a learned potential, on slabs that it relaxed and DFT didn't predicts that NaMgWN3 (Pca2_1, no. 29) has an area-weighted surface energy of the Wulff shape (MLIP-relaxed slabs, no DFT relaxation) of 0.91 J/m², a relative area of the predominant {hkl} family on the equilibrium crystal shape (ECS), from MLIP-optimized slabs without DFT reoptimization of 61 %, a flatness of the equilibrium crystal shape from slabs relaxed with a machine-learning potential rather than DFT of 2.9, a Wulff shape elongation (MLIP-relaxed slabs, no DFT relaxation) of 1.12 and a sphericity Ψ of the Wulff construction from slabs optimized with a machine-learned interatomic potential and not with DFT of 0.75.

a learned potential, on slabs that it relaxed and DFT didn't gives Cs2Ga2Te5 (C2/c, no. 15) an area-weighted surface energy of the Wulff shape (MLIP-relaxed slabs, no DFT relaxation) of 0.20 J/m², a relative area of the predominant {hkl} family on the equilibrium crystal shape (ECS), from MLIP-optimized slabs without DFT reoptimization of 50 %, a flatness of the equilibrium crystal shape from slabs relaxed with a machine-learning potential rather than DFT of 1.05, a Wulff shape elongation (MLIP-relaxed slabs, no DFT relaxation) of 2.46 and a sphericity Ψ of the Wulff construction from slabs optimized with a machine-learned interatomic potential and not with DFT of 0.84.